Calculated properties

| compound | symmetry | system | functional | remark | result |
|---|---|---|---|---|---|
| LaRuNiGa2 | P4/nmm | (100) surface, 4.3 Å film | r²SCAN | - | mean distance to the closest neighbouring atom 2.420 Å; separation of the film's two opposite outermost atomic planes 3.218 Å; minimum nearest-neighbour distance 2.359 Å |
| CuRh2W | I4/mmm | (100) surface, 5.8 Å film | r²SCAN | - | mean distance to the closest neighbouring atom 2.574 Å; separation of the film's two opposite outermost atomic planes 3.922 Å; minimum nearest-neighbour distance 2.550 Å |
| Nb3WMo6 | P21/m | (010) surface, 9.0 Å film | r²SCAN | - | mean distance to the closest neighbouring atom 2.677 Å; separation of the film's two opposite outermost atomic planes 6.743 Å; minimum nearest-neighbour distance 2.621 Å |
| Pb3S2Se | Immm | (100) surface, 6.3 Å film | r²SCAN | - | mean distance to the closest neighbouring atom 2.904 Å; separation of the film's two opposite outermost atomic planes 4.289 Å; minimum nearest-neighbour distance 2.871 Å |
| LaAu6 | C2/c | (010) surface, 7.8 Å film | r²SCAN | - | mean distance to the closest neighbouring atom 2.778 Å; separation of the film's two opposite outermost atomic planes 6.908 Å; minimum nearest-neighbour distance 2.681 Å |
| Mn2NbV | P4/mmm | (110) surface, 6.2 Å film | PBEsol | doubtful | mean distance to the closest neighbouring atom 2.454 Å; separation of the film's two opposite outermost atomic planes 4.485 Å; minimum nearest-neighbour distance 2.393 Å |
| CaO3Ti | R-3 | (10-11) surface, 13.1 Å film | HSE06 | - | mean distance to the closest neighbouring atom 1.926 Å; separation of the film's two opposite outermost atomic planes 12.58 Å; minimum nearest-neighbour distance 1.738 Å |
| In3Se2 | R-3m | (10-11) surface, 7.0 Å film | r²SCAN | - | mean distance to the closest neighbouring atom 2.769 Å; separation of the film's two opposite outermost atomic planes 6.128 Å; minimum nearest-neighbour distance 2.703 Å |
| NbPd | C2/m | (100) surface, 18.1 Å film | r²SCAN | - | mean distance to the closest neighbouring atom 2.684 Å; separation of the film's two opposite outermost atomic planes 15.80 Å; minimum nearest-neighbour distance 2.676 Å |
| C2NZr3 | P-3m1 | (10-10) surface, 8.5 Å film | r²SCAN | - | mean distance to the closest neighbouring atom 2.168 Å; separation of the film's two opposite outermost atomic planes 7.160 Å; minimum nearest-neighbour distance 2.071 Å |
| S10Sn4Zr | C2/m | 2D sheet, 1 layer | r2SCAN+D3(BJ) | - | mean distance to the closest neighbouring atom 2.564 Å; thickness d from the bottommost to the topmost atom 3.005 Å; unit-cell parameter a 3.663 Å; unit-cell edge length b 31.80 Å |
| Al2N4ScY | R3m | (11-20) surface, 4.7 Å film | HSE06 | - | mean distance to the closest neighbouring atom 1.949 Å; separation of the film's two opposite outermost atomic planes 3.828 Å; minimum nearest-neighbour distance 1.853 Å |
| BaHfAu2Ga2 | P-6m2 | (11-20) surface, 6.7 Å film | r²SCAN | - | mean distance to the closest neighbouring atom 2.726 Å; separation of the film's two opposite outermost atomic planes 5.266 Å; minimum nearest-neighbour distance 2.510 Å |
| BrIS2Sc2 | Pmm2 | 2D sheet, 2 layers | HSE06+D3 | - | mean distance to the closest neighbouring atom 2.628 Å; thickness d from the bottommost to the topmost atom 14.91 Å; average interlayer distance d 8.842 Å |
| LiBi | P4/mmm | (110) surface, 11.8 Å film | PBEsol | - | mean distance to the closest neighbouring atom 3.099 Å; separation of the film's two opposite outermost atomic planes 9.323 Å; minimum nearest-neighbour distance 3.061 Å |
| Al4CoCu2 | - | (100)-cut slab, about 12 Å thick (on the ordered crystal's own axes), with In for the outermost Al | PBEsol | - | mean distance to the closest neighbouring atom 2.541 Å; thickness d from the bottommost to the topmost atom 12.10 Å; d_NN between a substituted site and the rest of the film 2.625 Å |